We ran LC-ωPBE on a C adatom sitting over a second-layer C, with a dangling bond and three Si back-bonds, near the SiO2 interface on polar 4H-SiC faces (0.5 Å into the amorphous SiO2 from interface 1, the Si face, (0001), of 4H-SiC against SiO2, total charge 0, reaction: C• + HF → C-F + H) (remark: one path at one site in one model; a route with other bond changes is lower; the released atom ends up bonded, not free; an end point may not be fully relaxed; more than one step, with one saddle converged; not checked against measurements) and found that its saddle-point energy relative to the neutral dangling bond and HF at infinite separation is 1.63 eV.
We ran RPBE on a threefold-coordinated Ge with a dangling bond, bonded to two Ge and one Si, near the interface of SiO2 on strain-relaxed Si0.25Ge0.75(001) (0.5 Å into the Si0.25Ge0.75 from interface 2, total charge 0, reaction: Ge• + HF → Ge-F + H) (remark: one path at one site in one model; a route with other bond changes is lower; not checked against measurements) and found that its saddle-point energy relative to the neutral dangling bond and HF at infinite separation is 1.92 eV.